Compound  System  Theory  Remark  Result
3L WSe2 (AbA-BcB-CaC)  sites lettered from the bottom, anions in capitals  rev-vdW-DF2 with spin-orbit coupling  not checked against measurements  valence band maximum relative to the vacuum above (at K) -5.085 eV; share of the valence band maximum on layer 1 from the bottom 0.00 %; share of the valence band maximum on layer 2 from the bottom 1 %; share of the valence band maximum on layer 3 from the bottom 99 %; conduction band minimum relative to the vacuum above (at 0.56 of the way from Γ to K) -4.119 eV; share of the conduction band minimum on layer 1 from the bottom 39 %
4-layer stack of BN in Ab Bc Ab Bc stacking  sites lettered from the bottom, anions in capitals  rev-vdW-DF2 with spin-orbit coupling  not checked against measurements  valence band maximum relative to the vacuum above (at K) -5.903 eV; share of the valence band maximum on layer 1 from the bottom 98 %; share of the valence band maximum on layer 2 from the bottom 0.00 %; share of the valence band maximum on layer 3 from the bottom 2 %; share of the valence band maximum on layer 4 from the bottom 0.00 %; conduction band minimum relative to the vacuum above (at M) -1.590 eV
antiparallel bilayer of WS2 in AbA CbC stacking  sites lettered from the bottom, anions in capitals  rev-vdW-DF2  not checked against measurements  valence band maximum relative to the vacuum above -5.591 eV; conduction band minimum relative to the vacuum above -4.113 eV
5-layer stack of MoS2 in AbA BcB CaC AcA CbC stacking  sites lettered from the bottom, anions in capitals  rev-vdW-DF2 with spin-orbit coupling  not checked against measurements  valence band maximum relative to the vacuum above (at Γ) -5.606 eV; share of the valence band maximum on layer 1 from the bottom 2 %; share of the valence band maximum on layer 2 from the bottom 15 %; share of the valence band maximum on layer 3 from the bottom 35 %; share of the valence band maximum on layer 4 from the bottom 36 %; share of the valence band maximum on layer 5 from the bottom 12 %
antiparallel bilayer of H-MoTe2 in AbA BaB stacking  sites lettered from the bottom, anions in capitals  DFT-LDA  not checked against measurements  valence band maximum relative to the vacuum above -5.018 eV; conduction band minimum relative to the vacuum above -4.125 eV
3-layer MoSe2 with AbA CaC AbA stacking  sites lettered from the bottom, anions in capitals  r²SCAN+rVV10  not checked against measurements  valence band maximum relative to the vacuum above (at Γ) -5.305 eV; share of the valence band maximum on layer 1 from the bottom 22 %; share of the valence band maximum on layer 2 from the bottom 57 %; share of the valence band maximum on layer 3 from the bottom 22 %; conduction band minimum relative to the vacuum above (at 0.56 of the way from Γ to K) -4.100 eV; share of the conduction band minimum on layer 1 from the bottom 22 %